DFT results

Formula & Symmetry & Case & Method & Result \\
\hline
B6N5P & Cm & O incorporated on the N sublattice (site 3 of 5), 1 out of 15 & DFT-PBE & lattice parameter a 10.05 Å; lattice parameter b 2.693 Å; lattice parameter c 6.427 Å; average distance from the dopant site to its 4 nearest neighbors 1.790 Å; volume change per atom 1.405 % \\
HfS8TaZr2 & - & Lu incorporated on the Zr sublattice (site 1 of 2) in a sheet, 1 out of 4 & DFT (r2SCAN) & density of states within about 0.4 eV of the Fermi energy 0.197 states/eV per atom \\